Computed values

1. CuTi2O5 (space group C2/c): r²SCAN energy offset ΔE to the next same-spin valence band 0.44 eV
2. triclinic Mn(N2H5)2(SO4)2 (space group P-1, #2): r2SCAN+U+rVV10 energy offset ΔE to the next same-spin valence band 0.35 eV
3. monoclinic K2MnP2S6 (space group P2_1/c, #14): r2SCAN+rVV10 energy offset ΔE to the next same-spin valence band 0.00 eV
4. orthorhombic KNiPO4·H2O (space group Pmn2_1, #31): r2SCAN+U energy offset ΔE to the next same-spin valence band 0.00 eV
5. K2BaNpTe4 (space group P2/m): r2SCAN+rVV10 energy offset ΔE to the next same-spin valence band 0.13 eV
6. ZrICl2 (space group Cmcm): r2SCAN+rVV10 energy offset ΔE to the next same-spin valence band 0.00 eV
7. cubic Ra2FeTaO6 (space group Fm-3m, #225): r2SCAN+U energy offset ΔE to the next same-spin valence band 0.00 eV
8. trigonal Cs3Cd2MnF9 (space group P-3m1, #164): r2SCAN+U energy offset ΔE to the next same-spin valence band 0.08 eV